Calculated properties

crystal; system; functional; remark; result
diamond-cubic Ge; substitutional Ti impurity, global-minimum configuration found for each charge state; DD-r²SCAN; -; "defect relaxation volume in charge state -1 at E_F = E_VBM 9.3 Å³; ΔV_rel (q = -1, E_F = E_C) 1.6 Å³; (dE_f/dε_∥)_min over orientations, (001) biaxial strain, tension positive, q = -1, E_F = E_VBM -70 meV/%; max. slope of formation energy vs. (001) biaxial tensile strain across orientational variants of the defect, q = -1, E_F = VBM -29 meV/%; strain derivative of the defect formation energy for uniaxial stress along [110] (tensile strain positive), charge state -1, E_F at the VBM, minimum over defect orientations -34 meV/%; maximum strain derivative of the defect formation energy over orientations, uniaxial tension along [110], charge state -1, Fermi level at the VBM -14 meV/%"
HCN adsorbed on α-cristobalite SiO2(101) with 4.9 single silanols per nm²; coverage 0.61 per nm², intact; HSE06-D3//r²SCAN+rVV10; the same calculation in r2SCAN+rVV10 missed its lab check; adsorbate binding energy E_b (more negative = stronger binding) -0.63 eV